1. Sn in Si(001) under −3.8% strain exposed to H at Δμ_H = 0 eV: our DFT code (LDA) chemical potential for surface clearing -1.01 eV, mean surface stress 0.841 N/m, margin to a phase boundary 0.17 eV
2. P in Ge(001) under Cl at Δμ = −0.43 eV: VASP (PBE) chemical potential for surface clearing -0.716 eV, mean surface stress -0.123 N/m, margin to a phase boundary 0.22 eV, ΔE$_{seg}$ -0.736 eV